a-MoO3 with 4.1 OH/nm² (Mo native oxide model), reaction O-H* + Ru(PhEt)(Et-chd) → O-Ru(Et-chd)(PhEt·H)* (Ru(PhEt)(Et-chd) = (1-ethyl-1,4-cyclohexadiene)(ethylbenzene)ruthenium), 1.46 nm² surface unit cell, gas-phase pressure of 10 Pa by transition-state theory on optB88-vdW//r2SCAN+rVV10 (remark: r2SCAN+rVV10 missed its lab check on sticking probabilities; a higher saddle may lie on the way; a lower path may exist; one patch of a glass that a learned potential made; the product can fall back, so it assumes a further step that takes 1 s; with estimated vibrations) → log10 of the net rate per site in s⁻¹ at 150 °C, ignoring competing reactions -11.6, log10 of the net rate per site in s⁻¹ at 250 °C, ignoring competing reactions -9.5, log10 of the net rate per site in s⁻¹ at 350 °C, ignoring competing reactions -8.0, log10 of the net rate per site in s⁻¹ at 450 °C, ignoring competing reactions -7.1
amorphous HfO2 with 6.7 OH per nm², reaction Hf(NEtMe)4 → Hf(NEtMe)3* + NEtMe* (Hf(NEtMe)4 = tetrakis(ethylmethylamido)hafnium), 1.19 nm² cell, gas at 10 Pa by transition-state theory on optB88-vdW//r2SCAN+rVV10 (remark: r2SCAN+rVV10 missed its lab check on sticking probabilities; crowded by its periodic images; includes a rearrangement of the surface; one patch of a glass that a learned potential made; the product can fall back, so it assumes a further step that takes 1 s; with estimated vibrations) → log10 of the net rate per site in s⁻¹ at 150 °C, ignoring competing reactions -14.8, log10 of the net rate per site in s⁻¹ at 250 °C, ignoring competing reactions -12.2, log10 of the net rate per site in s⁻¹ at 350 °C, ignoring competing reactions -12.5, log10 of the net rate per site in s⁻¹ at 450 °C, ignoring competing reactions -13.5
clean tungsten (110) surface, reaction HfCl4 → HfCl3* + Cl* at a full inhibitor layer of FC6H4NH2 (bound by FC6H4NH2 → C6H5NF* + ½ H2; 2.7 per nm²), less one molecule per cell,, 1.48 nm² surface unit cell, gas-phase pressure of 10 Pa by transition-state theory on rev-vdW-DF2//r2SCAN+rVV10 (remark: not checked against measurements; from a constrained structure, not a true saddle; with estimated vibrations) → log10 of the net rate per site in s⁻¹ at 150 °C, ignoring competing reactions 4.2, log10 of the net rate per site in s⁻¹ at 250 °C, ignoring competing reactions 4.1, log10 of the net rate per site in s⁻¹ at 350 °C, ignoring competing reactions 4.1
bare Ru(10-10), reaction [C5H14NSi]* + Hf(NMe2)4 → NMe2* + [C5H14NSi]Hf(NMe2)3* (Hf(NMe2)4 = tetrakis(dimethylamido)hafnium) at a full inhibitor layer of (dimethylamino)trimethylsilane (bound by SiMe3(NMe2) → SiC5H14N* + ½ H2; 2.2 per nm²), 0.92 nm² cell, gas at 10 Pa by transition-state theory on rev-vdW-DF2//r2SCAN+rVV10 (remark: not checked against measurements; a structure isn't fully relaxed; crowded by its periodic images; from a constrained structure, not a true saddle; its electronic state is in doubt; r2SCAN+rVV10's magnetism here may be an artefact; the final products' energy is unknown; with estimated vibrations) → log10 of the net rate per site in s⁻¹ at 150 °C, ignoring competing reactions -38.6, log10 of the net rate per site in s⁻¹ at 250 °C, ignoring competing reactions -32.6, log10 of the net rate per site in s⁻¹ at 350 °C, ignoring competing reactions -28.4
clean (100) surface of TiN, reaction [C4H9S]* + ZnEt2 → Et* + [C4H9S]ZnEt (ZnEt2 = diethylzinc) at a full inhibitor layer of butanethiol (bound by BuSH → C4H9S* + ½ H2; 5.6 per nm²), 1.78 nm² surface unit cell, gas-phase pressure of 10 Pa by transition-state theory on r2SCAN+rVV10 (remark: not checked against measurements; from a constrained structure, not a true saddle; in the adsorbed product the ligand only bridges to the surface; its electronic state is in doubt; other bonds change too; the products lie above the transition state; the reference layer relaxed to a lower form; the top may be a constrained point on the way into the layer; with estimated vibrations) → log10 of the net rate per site in s⁻¹ at 150 °C, ignoring competing reactions -19.7, log10 of the net rate per site in s⁻¹ at 250 °C, ignoring competing reactions -15.0, log10 of the net rate per site in s⁻¹ at 350 °C, ignoring competing reactions -11.9
bare Cu(111), reaction Mn(iPr-amd)2 → C16H33MnN4* + H* (by C-H scission; Mn(iPr-amd)2 = bis(N,N'-diisopropylacetamidinato)manganese), 1.48 nm² cell, gas at 10 Pa by transition-state theory on r2SCAN+rVV10 (remark: this method missed its lab check on sticking probabilities; assumes that the H is carried off; crowded by its periodic images; the adsorbed molecule has a nearly broken bond; with estimated vibrations) → log10 of the net rate per site in s⁻¹ at 150 °C, ignoring competing reactions 3.1, log10 of the net rate per site in s⁻¹ at 250 °C, ignoring competing reactions 4.1, log10 of the net rate per site in s⁻¹ at 350 °C, ignoring competing reactions 4.1, log10 of the net rate per site in s⁻¹ at 450 °C, ignoring competing reactions 4.0
non-crystalline SiO2 with 4.1 surface OH groups per square nanometer, reaction O-[C5H10F3Si]* + MoCl5 → O-MoCl4* + [C5H10F3Si]Cl at a full inhibitor layer of (dimethylamino)dimethyl(3,3,3-trifluoropropyl)silane (bound by SiMe2(C2H4CF3)(NMe2) + H* → SiC5H10F3* + C2H7N; 2.1 per nm²), less one molecule per cell,, 1.45 nm² surface unit cell, gas-phase pressure of 10 Pa by transition-state theory on HSE06-D3(BJ)//r2SCAN+rVV10 (remark: not checked against measurements; one patch of a glass that a learned potential made; the slab has a lower form; with estimated vibrations) → log10 of the net rate per site in s⁻¹ at 250 °C, ignoring competing reactions -15.1, log10 of the net rate per site in s⁻¹ at 400 °C, ignoring competing reactions -11.9, log10 of the net rate per site in s⁻¹ at 550 °C, ignoring competing reactions -9.8
amorphous Ta2O5 with 4.7 OH per nm², carrying the product of O-H* + Mo(C6H6)2 → O-Mo(C6H6)(C6H6·H)*, reaction Mo(C6H6)(C6H6·H)* + H2 → MoH(C6H6)(C6H6·H)* + H* (with that H on an atom that held the fragment), 1.27 nm² cell, gas at 10 Pa by transition-state theory on optB88-vdW//r2SCAN+rVV10 (remark: not checked against measurements; a by-product's leaving isn't counted; a lower path may exist; a product has no bond to the surface, and might desorb; one patch of a glass that a learned potential made; other bonds change too; the product can fall back, so it assumes a further step that takes 1 s; the slab has a lower form; with estimated vibrations) → log10 of the net rate per site in s⁻¹ at 150 °C, ignoring competing reactions -12.0, log10 of the net rate per site in s⁻¹ at 250 °C, ignoring competing reactions -11.6, log10 of the net rate per site in s⁻¹ at 350 °C, ignoring competing reactions -11.4, log10 of the net rate per site in s⁻¹ at 450 °C, ignoring competing reactions -11.2
hydroxylated monoclinic ZrO2(-111), with 4.5 bridging OH per nm², carrying the product of Ru(dmbd)(CO)3 → Ru(dmbd)(CO)2* + CO, reaction Ru(dmbd)(CO)2* + H2 → Ru(dmbd)(CO)2(H2) (which leaves the surface), 1.33 nm² cell, gas at 10 Pa by transition-state theory on optB88-vdW//r2SCAN+rVV10 (remark: not checked against measurements) → log10 of the net rate per site in s⁻¹ at 150 °C, ignoring competing reactions -2.3, log10 of the net rate per site in s⁻¹ at 250 °C, ignoring competing reactions -1.0, log10 of the net rate per site in s⁻¹ at 350 °C, ignoring competing reactions 0.0, log10 of the net rate per site in s⁻¹ at 450 °C, ignoring competing reactions 0.7
La2O3(0001) (hexagonal, hydroxylated, 10.0 OH/nm²), reaction MoO2Cl2 → MoO2Cl* + Cl* at a full inhibitor layer of butanethiol (bound by BuSH + OH* → C4H9S* + H2O; 5.8 per nm²), less one molecule per cell,, 1.20 nm² surface unit cell, gas-phase pressure of 10 Pa by transition-state theory on HSE06-D3(BJ)//r2SCAN+rVV10 (remark: not checked against measurements; from a constrained structure, not a true saddle; in the adsorbed product the ligand only bridges to the surface; the product can fall back, so it assumes a further step that takes 1 s; the slab has a lower form; the surface has many forms, and lower ones may exist; the top may be a constrained point on the way into the layer; the top of the way in, as none of the reaction's own was located; with estimated vibrations) → log10 of the net rate per site in s⁻¹ at 250 °C, ignoring competing reactions -5.2, log10 of the net rate per site in s⁻¹ at 400 °C, ignoring competing reactions -7.3, log10 of the net rate per site in s⁻¹ at 550 °C, ignoring competing reactions -8.6
clean (110) surface of NiAl, reaction [C4H9S]* + MoCl5 → Cl* + [C4H9S]MoCl4 at a full inhibitor layer of butanethiol (bound by BuSH → C4H9S* + ½ H2; 6.5 per nm²), less one molecule per cell,, 0.92 nm² surface unit cell, gas-phase pressure of 10 Pa by transition-state theory on rev-vdW-DF2//r2SCAN+rVV10 (remark: not checked against measurements; a lower path may exist; each molecule is taken to wait as the bound ion; from a constrained structure, not a true saddle; the adsorbed precursor is ionized, so this holds only at about one per cell; the reference layer relaxed to a lower form; the top may be a constrained point on the way into the layer; with estimated vibrations) → log10 of the net rate per site in s⁻¹ at 250 °C, ignoring competing reactions -7.3, log10 of the net rate per site in s⁻¹ at 400 °C, ignoring competing reactions -5.9, log10 of the net rate per site in s⁻¹ at 550 °C, ignoring competing reactions -4.9
amorphous WO3 with an OH density of 4.1 nm⁻², as a model of native W oxide, reaction MoCl5 → MoCl4* + Cl* at a full inhibitor layer of 3-hexyne (bound by hexyne + H* → C6H11*; 2.7 per nm²), less one molecule per cell,, 1.46 nm² surface unit cell, gas-phase pressure of 10 Pa by transition-state theory on optB88-vdW//r2SCAN+rVV10 (remark: not checked against measurements; one patch of a glass that a learned potential made; the product can fall back, so it assumes a further step that takes 1 s; with estimated vibrations) → log10 of the net rate per site in s⁻¹ at 250 °C, ignoring competing reactions -2.8, log10 of the net rate per site in s⁻¹ at 400 °C, ignoring competing reactions -5.2, log10 of the net rate per site in s⁻¹ at 550 °C, ignoring competing reactions -6.7
OH-terminated wz-CoO(0001), 5.7 bridge-bonded OH per nm², a model for cobalt's native oxide, reaction MoO2Cl2 → MoO2Cl* + Cl* at a full inhibitor layer of butylphosphonic acid (bound by BuPO3H2 → PC4H10O3* + H*; 2.8 per nm²), less one molecule per cell,, 1.40 nm² surface unit cell, gas-phase pressure of 10 Pa by transition-state theory on r2SCAN+rVV10 (remark: not checked against measurements; the inhibitors move aside, over an unknown barrier; the product can fall back, so it assumes a further step that takes 1 s; with estimated vibrations) → log10 of the net rate per site in s⁻¹ at 250 °C, ignoring competing reactions 1.8, log10 of the net rate per site in s⁻¹ at 400 °C, ignoring competing reactions 1.6, log10 of the net rate per site in s⁻¹ at 550 °C, ignoring competing reactions 0.7
clean molybdenum (110) surface, reaction MoO2Cl2 → MoO2Cl* + Cl* at a full inhibitor layer of CF3C2H4SH (bound by CF3C2H4SH → C3H4SF3* + ½ H2; 5.9 per nm²), less one molecule per cell,, 1.54 nm² surface unit cell, gas-phase pressure of 10 Pa by transition-state theory on optB88-vdW//r2SCAN+rVV10 (remark: not checked against measurements; from a constrained structure, not a true saddle; the rate leaves out the wait in a deeper state, so may be far too fast; the reference layer relaxed to a lower form; the top may be a constrained point on the way into the layer; the top of the way in, as none of the reaction's own was located; with estimated vibrations) → log10 of the net rate per site in s⁻¹ at 250 °C, ignoring competing reactions -2.9, log10 of the net rate per site in s⁻¹ at 400 °C, ignoring competing reactions -2.4, log10 of the net rate per site in s⁻¹ at 550 °C, ignoring competing reactions -2.0
a-Al2O3 with 7.2 F/nm², reaction F* + Hf(MeCp)2Me(OMe) → OMe* + Hf(MeCp)2MeF (Hf(MeCp)2Me(OMe) = methoxo(methyl)bis(methylcyclopentadienyl)hafnium), 2.22 nm² surface unit cell, gas-phase pressure of 10 Pa by transition-state theory on optB88-vdW//r2SCAN+rVV10 (remark: r2SCAN+rVV10 missed its lab check on sticking probabilities; a higher saddle may lie on the way; one patch of a glass that a learned potential made; the slab has a lower form) → log10 of the net rate per site in s⁻¹ at 150 °C, ignoring competing reactions -4.9, log10 of the net rate per site in s⁻¹ at 250 °C, ignoring competing reactions -0.2, log10 of the net rate per site in s⁻¹ at 350 °C, ignoring competing reactions 2.0, log10 of the net rate per site in s⁻¹ at 450 °C, ignoring competing reactions 2.2
2×1 reconstruction of the Si0.5Ge0.5 (100) surface terminated with one hydrogen per dimerized atom, reaction Si-H* + Ru(EtCp)2 → Si-Ru(EtCp)* + EtCpH (Ru(EtCp)2 = bis(ethylcyclopentadienyl)ruthenium), 1.22 nm² surface unit cell, gas-phase pressure of 10 Pa by transition-state theory on optB88-vdW//r2SCAN+rVV10 (remark: r2SCAN+rVV10 missed its lab check on sticking probabilities; a lower path may exist; one random arrangement of the alloy; with estimated vibrations) → log10 of the net rate per site in s⁻¹ at 150 °C, ignoring competing reactions -18.3, log10 of the net rate per site in s⁻¹ at 250 °C, ignoring competing reactions -13.9, log10 of the net rate per site in s⁻¹ at 350 °C, ignoring competing reactions -10.9, log10 of the net rate per site in s⁻¹ at 450 °C, ignoring competing reactions -8.7
amorphous RuO2 film on Ru(0001) bearing 3.8 OH/nm² (model of the native oxide on Ru), reaction O-H* + Ru(EtCp)2 → O-Ru(EtCp)* + EtCpH (Ru(EtCp)2 = bis(ethylcyclopentadienyl)ruthenium) at a full inhibitor layer of acetylacetone (enol) (bound by Hacac + OH* → C5H7O2* + H2O; 2.5 per nm²), less one molecule per cell,, 1.57 nm² surface unit cell, gas-phase pressure of 10 Pa by transition-state theory on rev-vdW-DF2//r2SCAN+rVV10 (remark: not checked against measurements; from a constrained structure, not a true saddle; its electronic state is in doubt; one patch of a glass that a learned potential made; with estimated vibrations) → log10 of the net rate per site in s⁻¹ at 150 °C, ignoring competing reactions -16.1, log10 of the net rate per site in s⁻¹ at 250 °C, ignoring competing reactions -13.4, log10 of the net rate per site in s⁻¹ at 350 °C, ignoring competing reactions -11.5
amorphous Si3N4 with 4.3 NH2 and 4.3 NH per nm², reaction [C6H5O]* + MoCl5 → Cl* + [C6H5O]MoCl4 at a full inhibitor layer of phenol (bound by phenol → C6H5O* + H*; 1.7 per nm²), less one molecule per cell,, 1.16 nm² cell, gas at 10 Pa by transition-state theory on rev-vdW-DF2//r2SCAN+rVV10 (remark: not checked against measurements; from a constrained structure, not a true saddle; its edge-sharing tetrahedra may be unusually reactive; its electronic state is in doubt; one patch of a glass that a learned potential made; the slab has a lower form; with estimated vibrations) → log10 of the net rate per site in s⁻¹ at 250 °C, ignoring competing reactions -10.8, log10 of the net rate per site in s⁻¹ at 400 °C, ignoring competing reactions -8.9, log10 of the net rate per site in s⁻¹ at 550 °C, ignoring competing reactions -7.7
bare Co(0001), reaction Ru(chd)(CO)3 → Ru(CO)3* + chd* (Ru(chd)(CO)3 = tricarbonyl(1,3-cyclohexadiene)ruthenium), 0.84 nm² cell, gas at 10 Pa by transition-state theory on r2SCAN+rVV10 (remark: this method missed its lab check on sticking probabilities; crowded by its periodic images; from a constrained structure, not a true saddle; the product can fall back, so it assumes a further step that takes 1 s; with estimated vibrations) → log10 of the net rate per site in s⁻¹ at 150 °C, ignoring competing reactions 1.9, log10 of the net rate per site in s⁻¹ at 250 °C, ignoring competing reactions 2.6, log10 of the net rate per site in s⁻¹ at 350 °C, ignoring competing reactions 2.5, log10 of the net rate per site in s⁻¹ at 450 °C, ignoring competing reactions 2.4